AlCo2Nb (space group P4/mmm, #123) / MACE-MPA-0 (machine-learned potential) / GH: 87.22 GPa / Young's modulus (Voigt–Reuss–Hill average): 228.7 GPa / C11: 299.1 GPa / C12: 116.8 GPa / C13: 164.4 GPa / C33: 350.2 GPa
NdYO3 (space group P3m1, #156) / MACE-MPA-0 (machine-learned potential) / GH: 30.95 GPa / Young's modulus (Voigt–Reuss–Hill average): 86.03 GPa / C11: 211.2 GPa / C12: 133.0 GPa / C13: 93.63 GPa / C33: 149.3 GPa